Simulation summary

SrAl2Ge2O8 (P-3) / PBEsol / ΔHf: -2.49 eV per atom
intermetallic AgCu5 (No. 65) / PET-OMAD-S (machine-learned potential) / ΔHf: 0.05 eV per atom